{"compound": "rock-salt ScS", "space_group": "Fm-3m", "system": "+1.6% uniaxial strain along [001]", "method": "optB86b-vdW", "resistivity times mean free path, ρλ (in the basal plane) [10⁻¹⁶ Ω m²]": 8.369, "resistivity times mean free path, ρλ (along c) [10⁻¹⁶ Ω m²]": 8.660}